Calculated properties

Q: What does DFT (r2SCAN) give for YZrIn₂ (space group #123)?
A: The average Bader charge of Y is 1.24 e, the average Bader charge of Zr is 0.91 e and the average Bader charge of In is -1.08 e.